Calculated properties

formula; space group; case; functional; remark; result
otherwise bare Si(001)-(2×1); -; "reaction BH2* → BH* + H* (decomposition of an adsorbed fragment; the group's H moves to a surface Si atom that is three or more bonds from its site, and its B atom bonds to a surface Si atom that is two bonds from its site) at the two atoms of one dimer (Si-BH2 and Si-H), 2.36 nm² supercell"; r2SCAN+rVV10; "a bare dimer is flat rather than buckled in some state; a structure isn't fully relaxed; its electronic state is in doubt; the surface rearranged as it relaxed"; zero-point correction to the activation barrier -0.12 eV
nickel monoaluminide (NiAl); Pm-3m, No. 221; compressive loading in the [111] direction, uniaxial stress state; r2SCAN; -; "transverse strain ε_[1-10] under an applied compressive strain of 0.8% 0.2 %; transverse strain ε_[1-10] under an applied compressive strain of 2% 0.4 %; transverse strain ε_[1-10] under an applied compressive strain of 4% 0.8 %; transverse strain ε_[1-10] under an applied compressive strain of 6% 1.2 %; transverse strain ε_[1-10] under an applied compressive strain of 8% 1.6 %; transverse strain ε_[1-10] under an applied compressive strain of 10% 2.0 %"
the aqueous equilibrium C2H5NO2 ⇌ C2H4NO2⁻ + H⁺; -; ligand, in any protonation state: acetohydroxamate; DLPNO-CCSD(T)/CBS//B3LYP-D4 plus ωB97M-V/SMD solvation with no outer waters and a literature proton hydration energy; "the same calculation in ωB97M-V/SMD missed its lab check; the method's mean absolute error on like measurements is 3.2 log units"; ionisation constant pKa at 25 °C 15.6
(Ca, H) co-doped anatase TiO2 (1 Ca_Ti + 2 H_i in 8 f.u.); -; relaxed to zero stress, lowest-energy configuration sampled, SG P1, axes as in ideal anatase, a ≤ b; PBEsol; "the same calculation in r2SCAN+rVV10 missed its lab check; the cell is polar, so this may be a frozen ferroelectric's response"; "a-axis soft-mode frequency 263 cm⁻¹; wavenumber of the soft transverse optical phonon polarised along b 115 cm⁻¹; polar soft-mode frequency ω_SM along c 259 cm⁻¹; proportion of the ionic dielectric response along a arising from the soft phonon 0.15; ratio of the soft-mode dielectric strength to the ionic permittivity along b 0.25; fraction of the c-axis ionic permittivity due to the soft mode 0.25"
Al vacancy on Al/Sc-terminated C15 Al2Sc(110); -; unreconstructed surface, lowest-energy termination; r2SCAN; "not checked against measurements; its lowest form is Al vacancy plus Al on Sc's site plus Sc on Al's site; uses lower magnetic states in which it wasn't relaxed; this ideal face wouldn't be stable in equilibrium"; effective formation energy E_f,eff at T = 300 °C, referenced to the stoichiometric bulk 0.91 eV
SiH2Cl(a) → SiH2(a) + Cl(a) on the Mo(111) facet; -; -; optB88-vdW//rev-vdW-DF2; not checked against measurements; surface reaction energy ΔE, each adsorbate in its own cell -0.75 eV
2×1-reconstructed Si0.5Ge0.5(100) surface, one Cl per dimer atom; -; "etch step (*Si)2GeCl2 → the surface without it + GeCl2(g) (GeCl2 leaving; once the site has reacted with 1 Cl2), initial bond lengths at one Ge site: Ge–Cl 2.14 and 2.24 Å, Ge–Si 2.37 and 2.46 Å, cell area 1.22 nm²"; r2SCAN+rVV10; "this method missed its lab check on barriers; a lower path may exist; includes the strain of a crowded layer; one random arrangement of the alloy"; "barrier height 1.40 eV; backward barrier from the adsorbed product state 0.59 eV"
IGZO (InGaZnO4); P2/m, No. 10; O–Hf complex (O_i–Hf_In), Ga and Zn ordered in rows, charge +2, spin 1/2, on the In site with 6 O at a mean 2.19 Å, about Cs symmetry, nucleus: O with 1 Zn at 2.03 Å, 1 Hf at 2.17 Å and 2 In at 2.17 to 2.19 Å, 2.67 Å from the atom with the most spin, mean of 2 alike; DD-PBE0 on HSE06 geometries; -; "¹⁷O Fermi contact term -4.16 MHz; ¹⁷O anisotropic HFCC A_aniso (A∥ = A_iso + 2A_aniso) -2.97 MHz; ∫(ρ↑ − ρ↓) dV over the atom's Voronoi cell 0.015 electrons"
GaAs (F-43m) with C on 6.25% of the As sites (1.4×10²¹ cm⁻³); -; periodic array of neutral dopants, at the undoped r2SCAN lattice, no spin-orbit coupling; TASK on r2SCAN geometries; not checked against measurements; Fermi energy below the valence band edge for jellium doping of the pure host to the same hole density 0.362 eV
gas-phase dissociative electron attachment e⁻ + InCl2(dmae) → InCl(dmae)⁻ + Cl; -; dmae: 2-dimethylaminoethoxo; PBE0-D3(BJ)//ωB97X-D3(BJ); not checked against measurements; thermochemical threshold at 0 K 1.67 eV
monoclinic HfO2; P21/c; interstitial Ir, charge +1, atom: Hf with 7 O at 2.08 to 2.24 Å and 1 Ir at 2.54 Å, 2.5 Å from the defect; r2SCAN; -; "QTAIM atomic charge of Hf in the ground state 2.56 e; Hf Bader charge variation ΔQ with respect to the perfect lattice -0.09 e"
SiH2(NEt2)2 adsorbed on β-Si3N4(0001) with 6.0 F and 6.0 NH per nm²; -; coverage 0.67 per nm², intact; RPBE-D3//r2SCAN+rVV10; not checked against measurements; energy of adsorption, negative when adsorption is favorable -0.67 eV
fully oxygen-covered TiN(111), with the O adatoms extending the N sublattice and a third of them carrying H; -; O atom (bonded to 3 Ti of the surface) of reacted O3 (split into O (on Ti) and O2 (on Ti)), adsorbate coverage of 1.08 per nm²; RPBE ΔSCF on r2SCAN+rVV10 geometries; "its lab check passed, but had no case like this; an idealized termination; other products may be lower"; O 1s binding energy (referenced to the Fermi level, calibrated to one measured line) 530.50 eV
an adatom of Te on free-standing monolayer 2H-MoS2; -; -; r2SCAN+rVV10; such values missed their lab check; "trap level E_t − E_v (0/+1) -0.18 eV; trap depth E_c − E_t (0/+1) 1.95 eV; absolute (+1/0) transition level (vacuum level = 0) -6.34 eV; trap level E_t − E_v (−1/0) 2.23 eV; trap depth E_c − E_t (−1/0) -0.46 eV; absolute (0/-1) transition level (vacuum level = 0) -3.93 eV"
the aqueous cleavage of the Si-O bond of SiF2-O in the ring SiF2O(SiH2O)4 (a cluster model of SiO2) by F⁻; -; 3 further explicit waters, etchant at 1 mol/L, associative path; r2SCAN-D4/SMD//B3LYP-D4; "this method missed its lab check; in ωB97M-V/SMD it lies below a neighboring minimum, so is no barrier from that side"; "free energy of the Si–F bond-forming transition state TS1 relative to the isolated reactants at 25 °C 19.0 kJ/mol; ΔG‡ of TS4 (Si–O bond scission) measured from the separated reactants at 25 °C 13.4 kJ/mol"
clean NiSi(010) (Pnma setting, b the shortest axis); -; "surface Si atom (bonded to 4 Ni and Si, and to Cl of the adsorbate; level with the adsorbate-free surface's top heavy atom; one of 3 alike) beside reacted GeCl4 (split into Cl3Ge (on Ni and Si) and Cl (on Si)), adsorbate coverage of 0.89 per nm²"; r2SCAN+rVV10; "the thin slab distorts; the surface is metastable, as it has a lower form; other products may be lower"; "Si-Ni bond length (min) 2.24 Å; length of the longest silicon–nickel bond 2.39 Å; bonded Si–Si distance 2.49 Å; length of the Si-Cl bond to the adsorbed species 2.20 Å"
bare C54-TiSi2(001) versus methylated amorphous SiO2 (a model of SiOCH), with 2.8 Si-CH3 and 1.4 OH per nm²; -; "initial uptake of tricarbonyl(trimethylenemethane)ruthenium after the inhibitor bis(dimethylamino)dimethylsilane (100 Pa; a layer with a one-molecule gap in each cell wherever it stays, which leaves SiOCH with none), precursor at 10 Pa"; transition-state theory on rev-vdW-DF2//r2SCAN+rVV10 (no better than guessing on published processes); "this method missed its lab check on sticking probabilities; first steps on ideal surfaces, not a film's selectivity; one patch of a glass that a learned potential made; the slab has a lower form; the slab may have a lower form; this approach missed its lab check on selectivity; uptake on SiOCH may be too low; uptake on TiSi2(001) may be too high"; log10 of the uptake rate ratio, TiSi2(001) versus SiOCH, 150 °C 11.3
the gas-phase ion-pair formation e⁻ + InBr3(py) → InBr3⁻ + pyridine⁺ + e⁻; -; py: pyridine; r2SCAN-D4//ωB97X-D3(BJ); not checked against measurements; thermochemical threshold at 0 K 7.61 eV
Li–As pair (neutral atoms, isolated); -; lowest-lying state found, central collision (b = 0), energy in the centre-of-mass frame; scalar-relativistic ωB97M-V; not checked against measurements; "distance of closest approach at 1000 eV 0.275 Å; distance of closest approach at 3000 eV 0.1635 Å"
AlH(CH3)I adsorbed on Al-terminated θ-CuAl2(001); -; -; optB88-vdW//rev-vdW-DF2; the same calculation in rev-vdW-DF2 missed its lab check; "E_ad (negative = bound) -1.91 eV; formation energy taking Al(s), CH4(g), HI(g) and H2(g) as the reference states -2.00 eV"
zb-AlN:Sb with Sb on 25% of cation sites; -; zero external stress, random alloy modelled by one Al36Sb12N48 SQS; HSE06 on r2SCAN+rVV10 geometries; not checked against measurements; ΔE relative to wurtzite 46.3 meV per formula unit
amorphous Al2O3 bearing 7.2 fluorine atoms per square nanometer; -; "surface F atom (bonded to Al; 0.3 Å above the adsorbate-free surface's top heavy atom) beside intact adsorbed NH3, adsorbate coverage of 0.90 per nm²"; HSE06 ΔSCF on r2SCAN+rVV10 geometries; "its lab check passed, but had no case like this; one small patch, and a learned potential made the glass; the surface is metastable, as it has a lower form; a bond of the surface opens"; fluorine 1s ionisation energy referred to the adsorbate-free surface's vacuum level after calibration against a single measured line 691.37 eV
reaction CHBr(g) + e⁻ → CBr(g) + H⁻(g); -; -; CCSD(T)//ωB97X-D3(BJ); "not checked against measurements; a ground state's spin is unsure; spin-contaminated"; thermochemical threshold at 0 K 2.65 eV
TiSi; Pnma; Si on Ti's site paired with one Ti vacancy; r2SCAN + transition-state theory with r2SCAN vibrations; "this method missed its lab check on diffusion in compounds; its lowest form is 2 × Ti vacancy plus Si interstitial; a lower path may exist; uses lower magnetic states in which it wasn't relaxed"; log10 D_d ∥ a (defect diffusivity in cm²/s, T = 300 °C) -30.1
amorphous In-Ga-Zn-O (In:Ga:Zn = 10:1:1); -; In atom (bonded to 6 O at 2.08 to 2.36 Å), melt-quench model no. 1, without defects; HSE06 on r2SCAN geometries; "such values missed their lab check, which had only other elements; a learned potential made the glass"; indium-115 quadrupolar coupling C_Q -249 MHz
Si3N4 on the polar planes of GaN; -; "N atom (bonded to 2 Si at 1.61 to 1.64 Å with an angle of 142°; 2.7 Å from the defect's centre; 3.5 Å into the amorphous Si3N4 from the interface at the Ga face (0001) of GaN) at an N vacancy (charge 0; spin moment 1 μB; 5.1 Å into the amorphous Si3N4 from the interface at the Ga face (0001) of GaN) in a stack"; HSE06; "one small model of the interface; includes a wider rearrangement of the stack; atoms move off their sites"; IAO atomic charge of nitrogen in the electronic ground state -1.18 e
pyrite-type rhodium diselenide; -; cell and coordinates from the r²SCAN meta-GGA; PBEsol; -; ρλ at constant λ 12.3 ×10⁻¹⁶ Ω m²
wurtzite Ga0.75Sc0.25N with Y on 16.7% of the cation sites; -; stress-free, one quasi-random Ga28Sc12Y8N48 cell, uniform polarization reversal through the layered hexagonal structure; r2SCAN; -; P_s along c (ΔP/2) 103.8 μC cm⁻²
Nb single atom on pristine 1H-phase MoTe2 monolayer, free-standing; -; -; rev-vdW-DF2 on r2SCAN+rVV10 geometries; the same calculation in r2SCAN+rVV10 missed its lab check; E_b at the lowest-energy site, relative to the free atom (positive = bound) 5.65 eV
He–Zn pair (neutral atoms, isolated); -; lowest-lying state found, measured from the free-atom dissociation limit; scalar-relativistic CCSD(T); not checked against measurements; "V(r = 0.6 Å) 79.92 eV; V(r = 0.7 Å) 49.16 eV; V(r = 0.8 Å) 30.62 eV; V(r = 0.9 Å) 19.39 eV; V(r = 1 Å) 12.58 eV; V(r = 1.1 Å) 8.428 eV"
amorphous SiO2 with 4.1 Si-CH3 per nm²; -; "surface C atom (bonded to 3 H, and to C of the adsorbate; 1.7 Å below the adsorbate-free surface's top heavy atom) beside reacted acetic acid (turned into C3H7O2 (with CH3 from the slab, on Si)), coverage 0.69 per nm²"; HSE06 ΔSCF on r2SCAN+rVV10 geometries; "its lab check passed, but had no case like this; one small patch, and a learned potential made the glass; other products may be lower"; carbon 1s ionisation energy referred to the adsorbate-free surface's vacuum level after calibration against a single measured line 289.37 eV
reaction CoHCl2(g) + e⁻ → CoHCl⁺(g, rearranged) + Cl⁻(g) + e⁻; -; -; PBE0-D3(BJ)//ωB97X-D3(BJ); not checked against measurements; thermochemical threshold at 0 K 7.82 eV